Simulation summary

Co$_6$Al$_{19}$ [C2/m, no. 12], temperature: 1000 by PET-MAD, by classical dynamics -> average coefficient of linear thermal expansion between 300 K and 1000 K from MD simulations using a universal machine-learning potential 12.1 10⁻⁶/K